Calculations on WNbSi4 in #38 with r2SCAN+rVV10 yield a calculated bandgap energy of 0.00 eV.
Calculations on SnMgO2 in #99 with r2SCAN+D3(BJ) (remark: doubtful: it includes the strain energy of another functional's geometry) yield an enthalpy of formation of -1.91 eV per atom.
With DFT (PBE), we obtain for δ-TaN in Fm-3m an enthalpy of formation of -0.83 eV per atom. Experiment gives TaN (hexagonal) a formation enthalpy of -252.5 kJ/mol.
Calculations on SnCdO2 in I4mm with HSE06@PBE yield a calculated bandgap energy of 1.24 eV.
Calculations on SiGe5N8 in I-4 (+2% biaxial strain in the (001) plane) with DFT (PBE) yield a lattice parameter a of 6.967 angstrom, a lattice parameter c of 6.627 angstrom, a density of 5.196 g/cm³, an avg. NN distance rNN of 1.827 angstrom, a shortest Ge–X distance (X in the first shell) of 1.855 angstrom and a maximum distance from Ge to its first-shell neighbors of 1.898 angstrom.
With DFT (PBE), we obtain for WHfAg2O6 in #5 a density of 6.693 g/cm³, an avg. NN distance rNN of 1.983 angstrom, a lattice parameter a of 5.533 angstrom, a lattice constant b of 9.487 angstrom, a lattice parameter c of 6.621 angstrom and a lattice angle β of the conventional cell of 105.8 degrees.
Calculations on HgZnAsBr in #160 with PET-OMAD-S (machine-learned potential) yield a G_VRH of 13.14 GPa, a Young's modulus E in the Hill approximation of 35.48 GPa, an elastic tensor component C11 of 66.94 GPa, an elastic tensor component C12 of 35.86 GPa, an elastic tensor component C13 of 20.22 GPa and an elastic tensor component C33 of 69.60 GPa.
Calculations on Fe2BiLaO6 in #155 with SevenNet-0 (machine-learned potential) yield a cell volume per atom of 12.4 Å³ per atom.
Calculations on AlBAs2 in #25 with DFT-LDA (remark: doubtful: the gap is so narrow that the bands may be inverted) yield a directional harmonic mean hole mass ⟨1/mh*⟩⁻¹ of 0.440 m_0.
With DFT (PBEsol), we obtain for Ga7BN8 in #6 a static relative permittivity of 10.6.
Calculations on CoZrP in #216 with WC yield an enthalpy of formation of -1.07 eV per atom.
With DFT (r2SCAN), we obtain for a sheet of TaMoSe3Te (-2% biaxial strain in its plane) a density of states N(E) averaged over approximately EF ± 0.2 eV of 0.539 states/eV per atom, a total energy per atom referenced to zero strain of 12.16 meV/atom and a mean in-plane 2D stress (positive = tensile) of -2.147 N/m.